Computed values

rhombohedral BeCd4SSe4 (R3m); DFT (PBEsol); E_form -0.56 eV per atom
orthorhombic Pt2B (Pnnm); HSE06 hybrid DFT (remark: doubtful: it includes the strain energy of another functional's geometry); E_form -0.37 eV per atom
BeCd2SeTe2 (Imm2); PET-MAD-S 1.6+D3(BJ) (machine-learned potential); E_form -0.54 eV per atom
MoW8Ir3Pt3Al9 (P1); DFT (PBEsol); E_form -0.14 eV per atom
monoclinic Cu3AgCd2Si2S4Te4 (C2); PET-OMAD-S+D3(BJ) (machine-learned potential); E_form -0.26 eV per atom
orthorhombic BaSrPt4GeSb3 (I2_12_12_1); OFR2 (remark: doubtful: it includes the strain energy of another functional's geometry); E_form -0.81 eV per atom
tetragonal FePtNi2 (I-4m2); DFT (PBEsol); E_form -0.14 eV per atom
rhombohedral PtNi3 (R-3m); DFT (PBEsol); E_form 0.04 eV per atom
cubic Cs2TlMnCl6 (Fm-3m); SevenNet-l3i5 (machine-learned potential); E_form -1.48 eV per atom
Cd3HgS4 (Amm2); MS2; E_form -0.49 eV per atom
orthorhombic CaPb2Te3 (Immm); HSE06 hybrid DFT; E_form -0.92 eV per atom
W2IrRh3Al2 (I4mm); DFT (PBEsol); E_form -0.62 eV per atom
monoclinic ZrHfS3Te (Cm); rev-vdW-DF2; E_form -1.49 eV per atom
cubic SrRhAs (P2_13); r2SCAN+SOC; E_form -1.00 eV per atom
HfZrAg (P4/mmm); r2SCAN meta-GGA; E_form -0.11 eV per atom
W3Mo2S5Se5 (Cm); HSE06+D3(BJ) (remark: doubtful: it includes the strain energy of another functional's geometry); E_form -0.84 eV per atom
Cd6S2SeTe3 (Cm); PET-OMat-S (machine-learned potential); E_form -0.53 eV per atom
Ag4Ni5 (C2/m); r2SCAN meta-GGA; E_form 0.17 eV per atom
orthorhombic Nb4CoRh3 (Fmm2); r2SCAN+rVV10; E_form -0.28 eV per atom
monoclinic Ba2PtAs2 (C2/m); WC (remark: doubtful: it includes the strain energy of another functional's geometry); E_form -1.07 eV per atom
tetragonal CaZn2Al2 (P4/nmm); HSE06 hybrid DFT (remark: doubtful: it includes the strain energy of another functional's geometry); E_form -0.24 eV per atom
LaPdSi (I41md); DFT-LDA (remark: doubtful: it includes the strain energy of another functional's geometry); E_form -0.92 eV per atom
monoclinic TaMo3ReS10 (Cm); rVV10; E_form -0.94 eV per atom
tetragonal SrCoSi (P4/nmm); DFT-LDA (remark: doubtful: it includes the strain energy of another functional's geometry); E_form -0.53 eV per atom